First-principles data

- RuTaAs (F-43m): GW (G0W0 from r²SCAN) calculated band gap Eg 0.86 eV
- CsHO (Cmc2₁), ε_biax = +3% in the (001) plane, all other strains zero: DFT-HSE06 (remark: doubtful: the cell isn't fully relaxed) softest optical mode frequency at q = 0 (negative if unstable) 39.72 cm^-1
- titanium dioxide(B), +1% strain applied along the [010] axis: DFT-r2SCAN largest O–ligand distance in the first coordination shell 2.126 Å, ⟨ε⊥⟩ -0.293 %
- InNaSe₂ (I-42d), constrained to the NaGaSe₂ lattice: DFT-r2SCAN static dielectric constant κ 7.8
- Al₃As₂Sb (Imm2), +4.5% (010) biaxial strain: SCAN+rVV10 mean atomic volume 26.4 Å^3/atom
- Hg₅Se₃Te₂ (C2/m): WC calculated band gap Eg 0.00 eV
- RbLaF4 (P4/mmm): DFT-HSE06 calculated band gap Eg 8.60 eV
- Al₆AsPS₄ (C2/m): PET-MAD-S 1.6 (machine-learned potential) incompressibility 87 GPa